Computed values

crystal; system; method; remark; ΔE relative to the stoichiometric interface, H2 reference at 0 K, uncorrected [eV per H added]
parallel-plate capacitor of wurtzite-type Al0.67Sc0.33N(0001) with both Mo(110) plates grounded; 8 cation planes thick, ordered alloy with zigzag chains of the rarer cation, bcc Mo strained to fit the film, abrupt single-domain model, with 1/3 H added for each outermost cation at its top interface, polarized away from the top interface; RPBE on r2SCAN+rVV10 geometries; "not checked against measurements; includes any change in the interface's reconstruction"; 0.21
a shorted capacitor of polar (Pca21) Hf0.5Zr0.5O2 (111) between Rh(111) electrodes; 6 cation planes thick, ordered alloy, fcc Rh strained to fit the film, abrupt single-domain model, polarization counted from cubic fluorite, with 1/2 H added for each outermost cation at its top interface, polarized away from the top interface; RPBE on r2SCAN+rVV10 geometries; "not checked against measurements; includes any change in the interface's reconstruction"; -0.10